Calculated properties

## AlGa2In3Sb6 (Pm), arsenic-for-antimony substitution (next to 1 Ga and 3 In), 1 in every 12 substituted
BEEF-vdW results
substitution energy: -0.2 eV

## magnesium heptaboride (MgB7) (Imma), yttrium-for-magnesium substitution (12-fold site), 1 in every 4 substituted
r2SCAN+D3(BJ)+SOC results
substitution energy: 1.2 eV

## ordered Ba0.75Ca0.25 (C2/m), lanthanum-for-calcium substitution, 1 in every 8 substituted
r²SCAN results
substitution energy: 0.7 eV

## W2Ti (Fd-3m), hafnium-for-titanium substitution, 1 in every 8 substituted
LDA results
remark: doubtful: it includes the strain energy of another functional's geometry
substitution energy: -0.6 eV

## ZnRh5Mg2B2 (P4/mbm), silver-for-magnesium substitution, 1 in every 8 substituted
r²SCAN results
substitution energy: 1.9 eV

## M-type lutetium tantalate, rhenium-for-lutetium substitution, 1 in every 4 substituted
mBEEF results
remark: doubtful: it includes the strain energy of another functional's geometry
substitution energy: 10.7 eV

## ScLiNa2Cl6 (R3), cadmium-for-sodium substitution (site 2 of 2), 1 in every 6 substituted
PBEsol results
substitution energy: 3.2 eV

## La4SnSb2 (I-42d), Ga substituting for Sn, 1 in 4
r²SCAN results
substitution energy: 0.8 eV

## Ga2Y2Se (R-3m), tellurium-for-selenium substitution, 1 in every 7 substituted
SevenNet-0 (machine-learned potential) results
substitution energy: 0.7 eV

## zirconium germanate (ZrGeO4) (C2/c), iron-for-zirconium substitution, 1 in every 4 substituted
HSE06 results
remark: doubtful: it includes the strain energy of another functional's geometry
substitution energy: 9.9 eV

## B20 AlPt, chromium-for-platinum substitution, 1 in every 32 substituted
SevenNet-0 (machine-learned potential) results
substitution energy: 1.4 eV

## Al4GaAg3La2 (P-4m2), cadmium-for-gallium substitution, 1 in every 4 substituted
PET-MAD-S 1.6 (machine-learned potential) results
substitution energy: 0.6 eV

## Cu2LiSi (Fm-3m), cadmium-for-copper substitution, 1 in every 16 substituted
MACE-MPA-0 (machine-learned potential) results
substitution energy: 1.0 eV

## Si3C (P-6m2), oxygen-for-carbon substitution, 1 in every 8 substituted
PBEsol results
substitution energy: -1.9 eV

## Nb5TaC6 (P-3m1), sulfur-for-carbon substitution (site 3 of 3), 1 in every 24 substituted
HSE06 results
remark: doubtful: it includes the strain energy of another functional's geometry
substitution energy: 0.5 eV

## ordered W0.25Mo0.75S0.5Te1.5 (Pm), niobium-for-molybdenum substitution (site 3 of 3), 1 in every 6 substituted
r2SCAN+D3(BJ) results
substitution energy: -1.0 eV